Computed values

crystal	system	theory	remark	result
bare Al(111)	W atom (bonded to 5 Cl, and to 4 Al of the surface) of intact adsorbed WCl5, coverage 0.91 per nm²	PBEsol ΔSCF on r2SCAN+rVV10 geometries	not checked against measurements; may be in another magnetic state; less sure for a transition metal in a compound	core-level W 4f7/2 binding-energy shift (relative to W bonded to 6 F in gaseous WF6, after adding the adsorbate-free surface's work function) -9.53 eV
InGaZnO₄ (amorphous, 6.9 surface OH per nm²)	W atom (in C8H18N2W; bonded to 2 N, and to 2 O of the surface) of the adsorbed product of the step O-H* + O-W(NtBu)2(NMe2)* → (O)2W(NtBu)2* + HNMe2 (earlier: W(NtBu)2(NMe2)2 binds at O-H and loses NMe2 as HNMe2), coverage 0.86 per nm²	HSE06 ΔSCF on r2SCAN+rVV10 geometries	not checked against measurements; one small patch, and a learned potential made the glass; the surface is metastable, as it has a lower form; the product may have lower forms; less sure for a transition metal in a compound	core-level W 4f7/2 binding-energy shift (relative to W bonded to 4 N in gaseous W(NtBu)2(NMe2)2) 0.57 eV